Calculations on Ga3AgAs2Se2 (space group No. 115) with r2SCAN yield a mean ε∞ of 9.89.